DFT (PBEsol) run on epsilon-FeSi-type nickel monosilicide(001) surface, 11.3 Å film finished: DOS near EF (about ±0.2 eV) = 0.362 states/eV per atom
DFT (PBEsol) run on C14 Mg2Y [P63/mmc], (10-10) surface, 5.2 Å film finished: DOS near EF (about ±0.2 eV) = 1.335 states/eV per atom
DFT-LDA run on Ti2NP [#166] finished: DOS near EF (about ±0.2 eV) = 0.395 states/eV per atom, ⟨vF⟩ = 2.869 10⁵ m/s
DFT (PBE) run on Ni2Fe3(0001) surface [#166], 4.1 Å film finished: DOS near EF (about ±0.2 eV) = 1.182 states/eV per atom, spin polarization near the Fermi level = -77.31 %, highest spin moment of any atom = 2.760 μB
r2SCAN meta-GGA run on Sn2CuAu(11-20) surface [#187], 10.6 Å film (remark: doubtful) finished: DOS near EF (about ±0.2 eV) = 0.361 states/eV per atom
DFT-LDA run on VScGe4(110) surface [#22], 4.4 Å film finished: DOS near EF (about ±0.2 eV) = 0.655 states/eV per atom
RPBE run on NiCu5 [C2/m], (100) surface, 18.4 Å film finished: DOS near EF (about ±0.2 eV) = 0.466 states/eV per atom
DFT (PBE) run on copper(111) surface [#225], 4.1 Å film finished: DOS near EF (about ±0.2 eV) = 0.356 states/eV per atom
DFT (PBE) run on FeNi(100) surface [#12], 4.1 Å film finished: DOS near EF (about ±0.2 eV) = 1.118 states/eV per atom, spin polarization near the Fermi level = -69.29 %, highest spin moment of any atom = 2.760 μB
DFT (PBE) run on NiLaBN [#129] finished: DOS near EF (about ±0.2 eV) = 0.453 states/eV per atom
DFT (PBEsol) run on PtPdGe2 [#31] finished: DOS near EF (about ±0.2 eV) = 0.255 states/eV per atom
DFT (PBEsol) run on TiTaCN [R3m], (11-20) surface, 7.7 Å film finished: DOS near EF (about ±0.2 eV) = 0.436 states/eV per atom
PBE+D3 run on AgZn2Sr [#123] finished: DOS near EF (about ±0.2 eV) = 0.530 states/eV per atom, ⟨vF⟩ = 5.204 10⁵ m/s
r2SCAN meta-GGA run on ordered W0.5Mo0.5(001) surface [#74], 4.5 Å film (remark: doubtful) finished: DOS near EF (about ±0.2 eV) = 0.795 states/eV per atom
DFT (PBEsol) run on hexagonal close-packed ruthenium finished: DOS near EF (about ±0.2 eV) = 0.762 states/eV per atom, ⟨vF⟩ = 7.006 10⁵ m/s
rSCAN run on nickel disilicide, (111)-oriented film, about 12 Å thick finished: DOS near EF (about ±0.2 eV) = 0.275 states/eV per atom
WC run on ordered Ba0.5Ca0.5Si2(110) surface [#20], 19.5 Å film finished: DOS near EF (about ±0.2 eV) = 0.277 states/eV per atom
DFT (PBEsol) run on HfTiSi4 [Amm2], (010) surface, 5.4 Å film finished: DOS near EF (about ±0.2 eV) = 0.827 states/eV per atom
r2SCAN meta-GGA run on TlNi2S2(101) surface [#139], 7.1 Å film finished: DOS near EF (about ±0.2 eV) = 0.862 states/eV per atom
DFT-LDA run on Pb3Si2C3 [P3m1], sheet, 1 layer finished: DOS near EF (about ±0.2 eV) = 0.161 states/eV per atom
DFT-LDA run on Ti2HfN2O(110) surface [#107], 4.3 Å film finished: DOS near EF (about ±0.2 eV) = 0.514 states/eV per atom
r2SCAN meta-GGA run on AlMn2As(100) surface [#4], 9.4 Å film finished: DOS near EF (about ±0.2 eV) = 0.538 states/eV per atom, spin polarization near the Fermi level = -36.84 %, highest spin moment of any atom = 3.442 μB
LDA (VWN) run on HfSTe [#156], freestanding sheet, 3 layers finished: DOS near EF (about ±0.2 eV) = 0.246 states/eV per atom
RPBE run on NbSnS4 [P2/m] finished: DOS near EF (about ±0.2 eV) = 0.451 states/eV per atom
DFT (PBEsol) run on CoPtFeMn(110) surface [#99], 6.0 Å film finished: DOS near EF (about ±0.2 eV) = 0.806 states/eV per atom, spin polarization near the Fermi level = -34.51 %, highest spin moment of any atom = 3.692 μB
DFT (PBE) run on CoCuBaAs2(100) surface [#119], 4.1 Å film finished: DOS near EF (about ±0.2 eV) = 0.673 states/eV per atom, spin polarization near the Fermi level = -16.87 %
DFT-LDA run on C54 titanium digermanide(010) surface [#70], 10.8 Å film finished: DOS near EF (about ±0.2 eV) = 0.558 states/eV per atom
DFT (PBEsol) run on hexagonal diamond tin finished: DOS near EF (about ±0.2 eV) = 0.051 states/eV per atom
DFT-LDA run on NiPtRu2(010) surface [#8], 4.0 Å film finished: DOS near EF (about ±0.2 eV) = 1.784 states/eV per atom
rev-vdW-DF2 run on MoNb2CN2(11-20) surface [#187], 8.9 Å film finished: DOS near EF (about ±0.2 eV) = 0.485 states/eV per atom
r2SCAN+SOC run on WC-type tantalum carbide(11-20) surface, 9.1 Å film finished: DOS near EF (about ±0.2 eV) = 0.471 states/eV per atom
optB86b-vdW run on NbHfSe4 [#10], freestanding sheet, 2 layers finished: DOS near EF (about ±0.2 eV) = 0.435 states/eV per atom